Calculated properties

Compound	Case	Method	Remark	NQCC C_Q for ¹⁷O [MHz]
am-InGaZnO4	O atom (bonded to 1 In and 2 Zn; 3.45 Å from the defect) at an O vacancy (charge +2; the missing O was bonded to 1 In and 3 Zn; nearest metals Zn at 2.0 Å, Zn at 2.1 Å, In at 2.3 Å, Zn at 2.6 Å and In at 3.2 Å)	LAK on r2SCAN geometries	such values missed their lab check; a learned potential made the glass	-0.80